Simulation summary

| Compound | Space group | Case | Method | Calculated direct gap Eg,dir [eV] |
|---|---|---|---|---|
| Na3BrI2 | Immm | (100) surface, 11.0 Å film | GGA-PBEsol | 3.265 |